We ran DD-PBE0 on low-density amorphous InGaZnO4 (mass density 5.53 g/cm³) containing an H_i defect (remark: a learned potential made the glass; not checked against measurements; in r2SCAN it would probably ionise first at some sites) and found that its standard deviation over sites of the lowest single-hop migration barrier for H moving between metal atoms, charge state -1 is 0.45 eV.